DFT results

BaCu2SnS4 [P3121], La on Ba's site, in the growth that favours it most
functional: r²SCAN with HSE06 band edges
formation energy E_f of the defect with charge +1 for a Fermi level at the top of the valence band: -0.37 eV